Formula  Case  Method  Remark  Result
interstitial O near the interface of amorphous SiO2 on amorphous InGaZnO4  3.0 Å into the amorphous InGaZnO4 from interface 2, bonded to 1 In + 1 O at charge +1, bonded to 3 In at charge -2  DFT (r2SCAN)  one site in one model; the glass itself may hold the carrier; includes a wider rearrangement of the stack; not converged with the cell's size; its depth differs with its charge; the same calculation in HSE06 missed its lab check  (0/-2) charge transition level above the VBM of amorphous InGaZnO₄ 1.31 eV
Sn on Ga's site with added H near the interface of amorphous HfO2 on amorphous InGaZnO4  6.2 Å into the amorphous InGaZnO4 from interface 1  TASK  one site in one model; one charge is only metastable; the glass itself may hold the carrier; the same calculation in HSE06 missed its lab check  (+2/+1) charge transition level above the VBM of amorphous InGaZnO₄ 3.03 eV
near-interfacial V_O in an amorphous Al₂O₃/InGaZnO₄ bilayer, both layers amorphous  6.4 Å into the amorphous InGaZnO4 from interface 1  DFT (r2SCAN)  one site in one model; one charge is only metastable; the glass itself may hold the carrier; the defect moves or rebonds away from this site; a lower structure may be missing; the same calculation in HSE06 missed its lab check  (+2/0) charge transition level above the VBM of amorphous InGaZnO₄ 2.11 eV